| Crystal | Symmetry | Case | Theory | Remark | Isotropic ¹³C hyperfine coupling a [MHz] | Axial ¹³C hyperfine coupling b (A∥ = a + 2b) [MHz] | Net spin on the atom (in its Voronoi cell) [electrons] |
|---|---|---|---|---|---|---|---|
| cubic diamond (C) | - | hydrogen in an interstitial position neighboring beryllium at a substitutional site (H_i–Be_C), charge 0, spin 1/2, about Cs symmetry, nucleus: C with 4 C at 1.53 to 1.55 Å, 2.42 Å from the atom with the most spin, mean of 2 alike | DD-PBE0 on HSE06 geometries | probably depends on the cell's size | 12.6 | 4.80 | 0.033 |
| 4H-SiC | P63mc, hexagonal | cadmium substituting for silicon (CdSi), 4H polytype, charge -1, spin 1/2, on the hexagonal site of Si, about C1 symmetry, nucleus: C with 4 Si at 1.88 to 1.89 Å, 2.87 Å from the atom with the most spin | DD-PBE0 on HSE06 geometries | - | 11.4 | 8.62 | 0.074 |